Simulation summary

- magnesite (MgCO₃) [R3̄c, rhombohedral], under biaxial strain of +0.75% in the (0001) plane: DFT-PBEsol a 4.683 Å, lattice constant c 14.79 Å, density 2.989 g/cm3, mean NN distance 1.457 Å, shortest center-to-vertex distance in the O coordination polyhedron 1.294 Å, maximum distance from O to its first-shell neighbors 1.294 Å; vs observed: unstrained MgCO3 (magnesite, R-3c): a = 4.637, c = 15.023 Å (single crystal, hydrothermal synthetic crystal), density 3.04 g/cm³
- L12 TiPd3 [Pm-3m], +1.5% uniaxial strain along [111]: DFT-r2SCAN (remark: without LO-TO splitting) top zone-centre optical mode 219 1/cm
- Sn₃Si₇ (tin silicide) [Imm2, orthorhombic]: PET-MAD-S 1.6 (machine-learned potential) ΔE_f 0.13 eV/atom
- BaAl2O4 [C2], -2.4% uniaxial strain along [001]: DFT-PBEsol (remark: doubtful) shortest center-to-vertex distance in the Ba coordination polyhedron 2.658 Å
- CsCdP [P4/nmm]: DFT-r2SCAN effective mass of electrons 0.27 m₀
- CsNa₂Bi intermetallic [Pmmn, orthorhombic], at a pressure of 1.5 GPa: DFT-PBEsol (remark: doubtful: the result may have an error that comes from the set-up or the analysis; without LO-TO splitting) top zone-centre optical mode 165 1/cm
- KBa₂PO [P4/mmm, tetragonal]: MACE-MPA-0 (machine-learned potential) (remark: without LO-TO splitting) top zone-centre optical mode 352 1/cm
- Fe₂Zn₃ intermetallic [P3̄m1, trigonal]: DFT-HSE06 (remark: without LO-TO splitting) top zone-centre optical mode 275 1/cm